Formula	Symmetry	System	Theory	Remark	Surface energy [J/m²]
AgIn2SbTe2	Cmc21	(110) surface, 13.7 Å film	PET-OMat-S (machine-learned potential)	-	0.2
Sc2S2Se	Immm	(100) surface, 7.4 Å film	MACE-MPA-0 (machine-learned potential)	-	0.9
MgPd2Ag6	#12	(1 0 0) facet, 11.5 Å film	GGA-PBEsol	-	1.2
VMo	Pm-3m	(110) surface, 6.4 Å film	DFT-LDA	doubtful: it includes the strain energy of another functional's geometry	3.4
ScZrGe	#129	(0 0 1) facet, 7.5 Å film	DFT-LDA	doubtful: it includes the strain energy of another functional's geometry	1.1
Zr8C3N2	#12	(1 1 0) facet, 11.1 Å film	HISS	doubtful: it includes the strain energy of another functional's geometry	2.3
TiIrCoSi	F-43m	(110) surface, 6.3 Å film	SevenNet-0 (machine-learned potential)	not the ground state	1.2
Ti2MoMn3	#123	(1 1 0) facet, 4.2 Å film	GGA-PBEsol	-	2.8
KRuO3	R-3m	(10-11) surface, 8.9 Å film	r2SCAN meta-GGA	-	0.5
Y3PdCu2	#123	(1 0 1) facet, 9.8 Å film	PET-OMat-S (machine-learned potential)	-	1.1
SrPdAuAs2	#129	(1 0 0) facet, 6.7 Å film	HSE06 hybrid DFT	doubtful: it includes the strain energy of another functional's geometry	0.8
Ca3Mg2In2	#71	(0 0 1) facet, 10.5 Å film	HSE06 hybrid DFT	doubtful: it includes the strain energy of another functional's geometry	0.6
LaRhNiP2	P4/nmm	(100) surface, 8.1 Å film	GGA-PBEsol	-	1.4
Fe4Pt2Pd2Ni	#12	(1 0 0) facet, 21.5 Å film	HSE06 hybrid DFT	doubtful: it includes the strain energy of another functional's geometry	1.9
Ba3Mg2As4	#12	(0 1 0) facet, 6.8 Å film	HSE06 hybrid DFT	doubtful: it includes the strain energy of another functional's geometry	0.8
In4AlP2As3	#8	(0 1 0) facet, 8.4 Å film	DFT-LDA	doubtful: it includes the strain energy of another functional's geometry	0.7
CuInS2	#62	(1 1 0) facet, 9.2 Å film	HSE06 hybrid DFT	-	0.2
Y2ScRh3	#123	(1 1 0) facet, 9.3 Å film	WC	doubtful: it includes the strain energy of another functional's geometry	1.6
wolframite-type MgMoO4	-	(0 1 0) facet, 5.7 Å film	r2SCAN+D3(BJ)-ATM	-	0.7
SbP5	#11	(0 0 1) facet, 5.4 Å film	r2SCAN meta-GGA	-	0.3
Ti3In3Al2	#189	(10-10) facet, 19.2 Å film	HSE12s	doubtful: it includes the strain energy of another functional's geometry	1.4
HfCoPt2	#139	(1 0 0) facet, 7.8 Å film	GGA-PBEsol	-	2.6
Ti2Fe3Pt4	#12	(0 0 1) facet, 7.7 Å film	BEEF-vdW	doubtful: it includes the strain energy of another functional's geometry	2.1
ScCoGe	P-62m	(10-10) surface, 16.5 Å film	GGA-PBEsol	-	2.2
YSeO3F	P21/m	(010) surface, 14.0 Å film	r2SCAN meta-GGA	-	0.5
Ti3C2N	#71	(0 1 0) facet, 8.5 Å film	r2SCAN meta-GGA	-	1.6
L12 YPd3	-	(1 1 1) facet, 7.0 Å film	GGA-PBEsol	-	1.6
Ni7Si3	C2/m	(100) surface, 11.9 Å film	r2SCAN meta-GGA	-	2.1
Ba8Ca	#139	(1 0 0) facet, 12.8 Å film	HSE06 hybrid DFT	doubtful: it includes the strain energy of another functional's geometry	0.4
Nb2CN	#36	(1 1 0) facet, 8.2 Å film	MS-B86bl	doubtful: it includes the strain energy of another functional's geometry	2.5
La3Bi2Se	#164	(10-10) facet, 11.7 Å film	PET-OMat-S (machine-learned potential)	-	1.0
Nb4Au	#12	(0 0 1) facet, 21.7 Å film	r2SCAN meta-GGA	-	2.2